DFT results

Formula  Case  Functional  Partial charge on the central Si from IAO population analysis [e]  IAO-derived partial atomic charge on the Ge being displaced [e]
INT3 species formed when aqueous HF2⁻ cleaves the Si-Ge bond of the SiGe cluster model SiF3-Ge(GeH3)3  3 further explicit waters, etchant at 1 mol/L, associative path; at this point: with the bond broken and a new group on the center  ωB97M-V/SMD//B3LYP-D4  2.10  -0.41